[r²SCAN] YGaO2S (P4mm): lowest Γ-point phonon frequency excluding acoustic modes (imaginary reported as negative) = 167.4 cm^-1, average lattice thermal conductivity at 300 K = 15.51 W/(m·K), κ_lat ⊥ c at 300 K = 17.33 W/(m·K), lattice thermal conductivity in the c direction at 300 K = 11.86 W/(m·K), average lattice thermal conductivity of the isotopically pure crystal at 300 K = 15.58 W/(m·K)
[PBE0+SOC] Ga2Al5P4Sb3 (R3m), ε_biax = +3% in the (11-20) plane: V/N = 25.0 Å3/atom
[MACE-MPA-0+D3(BJ) (machine-learned potential)] CdMg4S2Se3 (R3m): lowest Γ-point phonon frequency excluding acoustic modes (imaginary reported as negative) = 29.82 cm^-1
[PBEsol] Lu3GaC2F4 (Cm): formation enthalpy = -2.09 eV/atom
[PBEsol] Mg2AgAlSe4 (I-42m), ε_biax = +2.4% in the (001) plane: lowest Γ-point phonon frequency excluding acoustic modes (imaginary reported as negative) = 43.47 cm^-1, orientationally averaged electronic relative permittivity εr,∞ = 5.876, isotropically averaged refractive index n(λ → ∞) = 2.424, extraordinary minus ordinary refractive index = -0.090
[PET-MAD-S 1.6 (machine-learned potential)] BaLa2SnO6 (R3), under uniaxial strain of -3% in the [0001] direction: V/N = 16.6 Å3/atom
[PET-OMAD-S (machine-learned potential)] Pb4SSe2Te (C2/m): V/N = 28.9 Å3/atom
[HSE06] Sc6Pd3LiAg2 (Immm): near-Fermi-level density of states (DOS, window half-width ≈ 0.4 eV) = 0.549 states/eV per atom, E_mix (ref. Sc2PdAg and Sc2PdLi, both Fm-3m) = -1.690 meV per atom
[HSE06+D3(BJ)] As2Se3 (C2/m), -1% uniaxial strain along [010]: calculated bandgap = 0.96 eV; vs measured: unstrained As2Se3 (amorphous): optical gap = 1.76 eV (Tauc plot)
[PBEsol] palladium monosilicide (P213) (remark: without LO-TO splitting): highest Γ-point phonon frequency = 280 cm^-1
[PBEsol+D3(BJ)] InGa3N2As2 (R3m): near-Fermi-level density of states (DOS, window half-width ≈ 0.2 eV) = 0.213 states/eV per atom
[HSE06] BaRh2As (R-3m), cell parameters taken from BaRh2Sb (remark: without LO-TO splitting): highest Γ-point phonon frequency = 174 cm^-1